Calculated properties

Formula  Symmetry  System  experimental value  Functional  Remark  Result
CuSbS2  P-1  -  CuSbS2 (Pnma): band gap = 1.5 eV (direct, p-type)  hybrid DFT (HSE06)  -  theoretical widest band gap in the vicinity of the Fermi level 1.866 eV; theoretical E_LUMO − E_HOMO 1.866 eV
Al6Pt2TaTi3  Imm2, #44  -  -  HISS  -  electronic density of states near the Fermi level (within about 0.4 eV) 0.387 states/eV per atom
MoTe2  P-6m2, #187  2D sheet, 2-layer slab  -  rVV10  doubtful  m_e* 0.59 mₑ
TiHfN(11-20) surface  P3m1, #156  12.4 Å thin film  -  hybrid DFT (HSE06)  -  electronic density of states near the Fermi level (within about 0.2 eV) 0.428 states/eV per atom
Nb2WSi2  P4/mbm  (100) surface, 9.8 Å film  -  HSE12s  doubtful: it includes the strain energy of another functional's geometry  surface energy γ 2.69 J m-2
CsPSSe2  Immm  (110) surface, 5.7 Å film  -  r2SCAN+SOC  doubtful: it includes the strain energy of another functional's geometry  surface energy γ 0.08 J m-2
InCaGe  P6_3/mmc, #194  point defect Ti_Ca (next to 6 Ge), 1/12 substitution  -  DFT (PBEsol)  -  electronic density of states near the Fermi level (within about 0.4 eV) 0.351 states/eV per atom
Au2SmSi2(100) surface  I4/mmm, #139  4.3 Å thin film  -  PBEsol+U+SOC  -  workfunction 4.18 eV
MgHgZn2Te4  P3m1  -  -  hybrid DFT (HSE06)  -  theoretical minimum vertical band gap 1.298 eV; directionally averaged hole effective mass (harmonic mean) 0.263 mₑ
NaICl2(10-10) surface  P6_3/mmc, #194  15.2 Å thin film  -  MS0  doubtful: it includes the strain energy of another functional's geometry  surface energy γ 0.09 J m-2
Ag7Pd2(10-10) surface  P-31m, #162  17.0 Å thin film  -  DFT (LDA)  -  theoretical bandgap 0.00 eV
InB4N4P  R3m, #160  point defect As_P, 14.3% As-doped  -  hybrid DFT (HSE06)  -  electronic density of states near the Fermi level (within about 0.4 eV) 0.107 states/eV per atom
Fe8Nb3Y  P3m1, #156  -  -  PBEsol+DMFT  -  max. long-lived d moment (PM state) 1.143 Bohr magnetons; maximum equal-time d-shell moment 2.129 Bohr magnetons
PdCa3Ba  Pm-3m, #221  -  -  DFT (r2SCAN)  -  lattice constant a 5.796 angstrom
Mn2CdBr6  C2/m, #12  2D sheet, 2-layer slab  -  DFT (LDA)  -  max. atomic spin moment m_s 4.329 Bohr magnetons
WTaSe4  Pmma, #51  2D sheet, 2-layer slab  -  r2SCAN+rVV10  -  cleavage energy E_cl 0.41 J m-2